Calculated properties

adsorbate-free m-ZrO$_{2}$($\bar{1}$11), etch step *ZrF2 + *O + HF(g) → *ZrF2-F + *O-H (HF splitting its H-F bond; once the site has reacted with 2 HF), cell area 1.33 nm² by ωB97M-V//r2SCAN+rVV10 (remark: not checked against measurements) → binding energy of the reactant on the surface before reaction (negative if bound) -0.95 eV
shorted parallel-plate capacitor made of (0001)-oriented WZ AlN and (111)-oriented, nitrogen-terminated HfN electrodes, t$_{FE}$ = 8 cation layers, HfN (rock salt) strained to the FE, abrupt interfaces, single domain by RPBE on r2SCAN+rVV10 geometries (remark: not checked against measurements) → out-of-plane E-field in the film (negative if depolarizing) 9.0 MV/cm